First-principles data

1. KZnN(0001) in P6_3/mmc: r2SCAN surface energy 0.45 J/m2
2. Cs2Hf3Ge3TeO16 in Cm: r2SCANh net moment 0.00 μB/atom
3. Ga2TiO5 in Pnma: r2SCAN energy of formation -2.47 eV/atom
4. Ba4Bi3HgO12 in I4_1/a: r2SCAN+rVV10 volume 15.9 Å³/atom
5. Mg3BiN in P6_3/mmc: r2SCAN volume 17.4 Å³/atom
6. MgPo (magnesium polonide) in R-3m, temperature: 900, bands: hse06, carriers: electrons, doping: 19: derived from AMSET without the carriers' screening of phonons (r2SCAN's bands fitted to HSE06's, with spin-orbit coupling), and from the phonons' Boltzmann equation (r2SCAN+rVV10) peak figure of merit with electrons at 900 K for the lattice scaled from 300 K 1.09
7. Gd2Te2O7 in Fd-3m: HSE06, on the structure from r2SCAN electronic permittivity in HSE06 6.01
8. MgSb in Pbca, temperature: 300, bands: hse06, carriers: electrons, doping: 19: AMSET without the carriers' screening of phonons (r2SCAN's bands fitted to HSE06's, with spin-orbit coupling) mobility of electrons at 300 K by AMSET 142 cm²/(V s), mobility of electrons at 300 K by AMSET along the second-best axis 172 cm²/(V s), share of polar phonons in the pure crystal's scattering of electrons at 300 K 96 %, rate at which polar phonons scatter electrons in the pure crystal at 300 K 34.9 per ps, mobility with 10¹⁹ electrons per cm³ at 300 K by AMSET 109 cm²/(V s), conductivity with 10¹⁹ electrons per cm³ at 300 K by AMSET 174 S/cm
9. PaC (protactinium carbide) in P6_3/mmc: r2SCAN shear modulus 90 GPa, Young's modulus 233 GPa
10. Ag2WO4 (silver tungsten oxide) in Pnnm: HSE06 volume 14.3 Å³/atom
11. Ag2CdNiO4 in P2/c: r2SCAN+U volume 12.9 Å³/atom
12. Mg6GeO8 in Fm-3m, temperature: 300: Boltzmann equation in PET-MAD, on a structure that the potential relaxed and DFT didn't share of the lattice thermal conductivity that is tunnelling between modes at 300 K by the Boltzmann equation in a learned potential 4.24 %, share of the heat-carrying phonons' scattering that is by four-phonon collisions at 300 K by the Boltzmann equation in a learned potential 2.9 %, free path beyond which half of the heat is carried at 300 K by the Boltzmann equation in a learned potential 43.9 nm, lattice thermal conductivity along a at 300 K by the Boltzmann equation in a learned potential 15.20 W/(m K), lattice thermal conductivity along b at 300 K by the Boltzmann equation in a learned potential 15.20 W/(m K), lattice thermal conductivity along c at 300 K by the Boltzmann equation in a learned potential 15.20 W/(m K)
13. AlTe in P63/mmc: HSE06+D3 volume 29.5 Å³/atom
14. HgZnGa4O8 in F-43m, temperature: 300, bands: hse06, carriers: electrons, doping: 19: phonons at Γ and the response to a field (r2SCAN) static permittivity, as AMSET was given it 12.6, polar phonon's effective energy 64 meV
15. gamma-lithium iron dioxide in I4_1/amd: r2SCAN+U shear modulus 90 GPa, Young's modulus 223 GPa
16. ZnGa2Te4 (zinc gallium telluride) in I-42m, (103) surface: r2SCAN ionization energy 5.63 eV